DFT results

When rhombohedral Au$_3$PS$_3$ [R3c] is calculated with PBEsol, the formation enthalpy is -0.04 eV/atom.

When trigonal CrMo$_5$N$_6$ [P-3m1] is calculated with PET-OMat-S (machine-learned potential), the formation enthalpy is -0.50 eV/atom.